Computed values

[transition-state theory on rev-vdW-DF2//r2SCAN+rVV10] amorphous Al2O3 with 7.2 OH/nm², trimethylgallium adsorbed on a full inhibitor layer of aniline (bound by aniline + OH* → C6H6N* + H2O; 4.5 per nm²), 1.11 nm² cell, gas at 10 Pa (remark: not checked against measurements; one patch of a glass that a learned potential made; the slab has a lower form; with estimated vibrations): log10 of the equilibrium fractional coverage by the intact molecule, ignoring reactions (250 °C) = -9.5
[DFT (r2SCAN)] amorphous InGaZnO4 of low density (4.75 g/cm³), O atom (bonded to 1 Ga and 2 Zn; 2.65 Å from the defect) at an O vacancy holding two H (charge +2; as one H on metal and a hydroxyl; the missing O was bonded to 1 In and 3 Zn; nearest metals Zn at 1.9 Å, In at 1.9 Å, Zn at 2.0 Å, Zn at 3.1 Å and Zn at 3.2 Å) (remark: such values missed their lab check; a learned potential made the glass): quadrupole coupling C_Q of ¹⁷O = 4.96 MHz, field-gradient asymmetry η = 0.41
[ωB97X-D3(BJ)] gaseous OsOF4, name: tetrafluorooxoosmium: Os-O distance = 1.621 Å, Os-F distance (center to ligand) = 1.857 Å, smallest F-Os-F angle = 83 degrees, largest F-Os-F angle = 139 degrees, F-Os-O angle = 111 degrees
[ωB97M-V//ωB97X-D3(BJ)] the gas-phase dissociative electron attachment e⁻ + TiCp2Cl → TiCp2 + Cl⁻ (remark: not checked against measurements): thermochemical threshold energy at 0 K = 0.64 eV
[hybrid DFT (HSE06)] alpha-aluminium trifluoride, Ru at an interstitial site (Ru_i): distance from the Ru atom to its nearest neighbour, F (charge +2) = 2.03 Å, distance from the Ru atom to its nearest neighbour, F (charge +1) = 2.21 Å, distance from the Ru atom to its nearest neighbour, F (charge 0) = 2.01 Å, distance from the Ru atom to its nearest neighbour, F (charge -1) = 2.06 Å, distance from the Ru atom to its nearest neighbour, F (charge -2) = 2.04 Å
[LAK] H on O's site in a stack of orthorhombic Hf0.5Zr0.5O2 between W(001) electrodes with 6.0 more O per nm², 1.2 Å from the electrode's outer plane at interface 1, at a site bonded to 1 W + 2 Zr, 7.5×10¹³ per cm² (remark: one site in one model; the defect moves or rebonds away from this site; includes another atom's leaving its site): number of Bader electrons that the electrode gains from the defect = 0.44, Bader charge of the H atom = -0.56 e
[DFT (r2SCAN)] interstitial oxygen in amorphous indium zinc oxide (In:Zn = 1:3) (remark: a learned potential made the glass; not checked against measurements, and a related check on crystals missed): standard deviation over sites of the transition level (0/-2) = 0.15 eV, standard deviation over sites of the transition level above valence band (0/-2) = 0.17 eV
[DFT (r2SCAN)] amorphous In-Ga-Zn oxide (In:Ga:Zn = 1:3:6), Zn atom (bonded to 4 O; 2.54 Å from the defect) at an O vacancy (charge +2; the missing O was bonded to 1 Ga and 3 Zn; nearest metals Zn at 2.1 Å, Ga at 2.3 Å, Zn at 2.5 Å, Zn at 2.6 Å and Zn at 3.1 Å) (remark: not checked against measurements; a learned potential made the glass; includes a lasting rearrangement of the glass; without the cell's charged background, about 0.2 eV higher per unit of positive charge; with the core hole its sign may differ): initial-state Zn 1s binding-energy shift (relative to its element's mean in the defect-free film) = 0.21 eV, initial-state Zn 1s binding-energy shift (relative to the same atom without the defect) = 0.04 eV
[harmonic transition-state theory on rev-vdW-DF2] elementary step HCO* → CH* + O* at the Ni/Si-terminated (111) surface of NiSi (remark: this method missed its lab check on barriers): log10 of the forward rate constant in s⁻¹ (200 °C) = 7.5, log10 of the forward rate constant in s⁻¹ (300 °C) = 8.5, log10 of the forward rate constant in s⁻¹ (400 °C) = 9.2, log10 of the backward rate constant in s⁻¹ (300 °C, per site at unit coverages) = -0.5
[LC-ωPBE-D3(BJ)/SMD//B3LYP-D4] the aqueous cleavage of the Si-Si bond of Si(SiH3)F2-SiH3 (a cluster model of silicon) by HF with HCl, 3 further explicit waters, etchant at 1 mol/L, its parts already together, an alternative to the lowest path found, direct path with no adduct (remark: this method missed its lab check): Gibbs energy barrier at 25 °C (largest rise from the reactants or any minimum reached first) = 124.9 kJ/mol
[DFT (r2SCAN)] amorphous In-Ga-Zn-O (In:Ga:Zn = 5:1:6), Zn atom (bonded to 5 O; 3.77 Å from the defect) at an O vacancy (charge 0; the missing O was bonded to 2 In and 1 Ga; nearest metals Ga at 1.5 Å, In at 1.8 Å, Zn at 3.2 Å, In at 3.3 Å and Zn at 3.4 Å) (remark: not checked against measurements; a learned potential made the glass; includes a lasting rearrangement of the glass; with the core hole its sign may differ): initial-state Zn 1s binding-energy shift (relative to its element's mean in the defect-free film) = -0.15 eV, initial-state Zn 1s binding-energy shift (relative to the same atom without the defect) = 0.02 eV
[LAK on r2SCAN geometries] amorphous In-Ga-Zn-O (In:Ga:Zn = 3:1:2), Zn atom (bonded to 4 O at 1.87 to 2.08 Å), defect-free, quenched sample 4 (remark: such values missed their lab check; a learned potential made the glass): quadrupole coupling C_Q of ⁶⁷Zn = 22.0 MHz
[r2SCAN on r2SCAN+rVV10 geometries] bare wurtzite ZnO(10-10), C atom (in C4H12HfN2; bonded to 3 H and N; C-N 1.47 Å; one of 3 alike) of the adsorbed product of the step Hf(NMe2)3* → Hf(NMe2)2* + NMe2* (earlier: Hf(NMe2)4 dissociates at its bond to NMe2), coverage 0.75 per nm² (remark: the product may have lower forms): Bader charge of C (ground state) = 0.34 e, Bader charge of C (with the core hole, counting its charge) = -0.77 e, adsorbate's gain of Bader electrons with the core hole (which overstates the charge transfer) = 0.22, range of the initial-state C 1s shifts over the like atoms (highest less lowest) = 0.17 eV
[DFT-LDA] perovskite superlattice with SrTiO3 and CaTiO3 layered parallel to the (001) plane, 1 and 1 cation planes in turn, stress-free, space group Pmc21, pseudocubic axes a ≤ b (remark: the same calculation in PBEsol on the r2SCAN+rVV10 structure missed its lab check): optical permittivity along a = 6.25, optical permittivity along b = 6.25, optical permittivity along c = 6.28
[r2SCAN+rVV10] GaEt3 adsorbed on a free monolayer of MoS2, coverage 0.72 per nm², intact: net Bader charge on the adsorbate = -0.02 e, vacuum level shift on adsorption = 0.01 eV
[DFT (r2SCAN)] F-43m InAs containing 6.6×10²⁰ cm⁻³ of Zn_In defects (3.7% of In sites), periodic array of neutral dopants, at the undoped r2SCAN+rVV10 lattice, site symmetry -43m (remark: not checked against measurements): mean nearest-neighbor distance of Zn = 2.484 Å, displacement of Zn from the lattice site = 0.00 Å, mean nearest-neighbor distance of the replaced atom in the undoped host = 2.634 Å